Simulation summary

Crystal, Space group, System, Theory, Result, experiment
rutile palladium dioxide, -, -, DFT (r2SCAN), V/N 10.7 Å3/atom, -
Hf4N3, I4/mmm, -, isotropic Eliashberg theory in r2SCAN, isotropic Eliashberg Tc (r2SCAN) 5.7 K, -
popovite (Cu5O2(AsO4)2), -, "gap: own, wavelength: 589, thickness: 30", r2SCAN+U, calculated energy of the absorption threshold above the fundamental gap 0.14 eV; calculated EP at the smallest direct gap 0.00 eV; optical constant n at 589 nm 2.46; optical anisotropy Δn (589 nm) 0.286, -
AlTa2O6, P21/c, -, DFT (r2SCAN), E_f -3.07 eV per atom, -
CdNi2O4, I41/amd, start: HSE06, DFT (HSE06), HSE06 generalized Kohn–Sham gap underlying the G₀W₀ calculation 1.58 eV, -
FePt8, P-1, -, DFT (r2SCAN), crystallographic density Dx 19.82 g/cm3; energy above the lowest-energy combination of other phases 36 meV per atom; cohesive energy Ec 5.70 eV per atom; total density of states (TDOS) at EF 1.04 per eV per atom, -
Zn2Sn3O8, C2/m, -, DFT (r2SCAN), "r2SCAN-BTE κl ∥ a at 300 K 11.93 W/m·K; lattice thermal conductivity along the b axis at 300 K (BTE, r2SCAN) 21.58 W/m·K; r2SCAN BTE lattice thermal conductivity along c at 300 K 24.00 W/m·K; mean free path above which phonons carry half of the heat at 300 K (Boltzmann transport, r²SCAN) 163.1 nm; isotope-pure κph at T = 300 K, averaged over directions (BTE, r2SCAN) 19.14 W/m·K; fractional four-phonon contribution to the inverse lifetime of heat-carrying phonons at 300 K from Boltzmann transport theory at the r2SCAN level 5.2 %", -
(101)-oriented Rb4PbP2Se8 surface, Ibam, -, r2SCAN+rVV10, γ_surf 0.29 J m⁻², -
Ni3Au4, I4/mmm, -, DFT (r2SCAN), "rms group velocity of electrons at the Fermi energy 4.44 10⁵ m/s; a-axis plasma energy ħω_p 5.00 eV; ħω_p,b 5.00 eV; ωp,c 4.91 eV", -
Sc3Mg2Pd3, P4mm, -, DFT (r2SCAN), K0 83 GPa, -
delafossite copper gallium oxide, R-3m, -, Boltzmann equation in r2SCAN+U, "κC/(κP + κC) at T = 300 K (r2SCAN+U phonon BTE) 0.54 %; lattice thermal conductivity anisotropy κ_max/κ_min at 300 K (r2SCAN+U, BTE) 1.69; lattice thermal conductivity along the least conductive direction at 300 K (BTE, r2SCAN+U) 23.17 W/m·K; mean relative phonon linewidth at 300 K (BTE, r2SCAN+U) 1.83 %; κl,avg (300 K, phonon BTE, r2SCAN+U) 28.46 W/m·K; average lattice thermal conductivity at 300 K for a grain size of 20 nm (r2SCAN+U) 7.84 W/m·K", -
LuBiO3, R3c, -, hybrid DFT (HSE06), E_f -2.35 eV per atom, -
Sc4InN3, P63/mmc, -, DFT (r2SCAN), E_f -1.78 eV per atom, -
cadmium hafnate (CdHfO3), R-3, (0001)-oriented surface, DFT (r2SCAN), E_vac − E_VBM 6.05 eV, -
(111)-oriented TiRh3 surface, Pm-3m, -, DFT (r2SCAN), γ_surf 2.34 J m⁻², -
vanadium pentoxide (V2O5), P4/n, -, HSEsol, electronic dielectric constant 4.65; lowest zone-centre optical mode frequency 85 cm⁻¹; maximum zone-center phonon frequency with LO-TO splitting 1142 cm⁻¹; largest principal value of Z*(V) 7.89 e; greatest of the three principal refractive indices 2.28, V2O5 (Pmmn): electronic permittivity = 4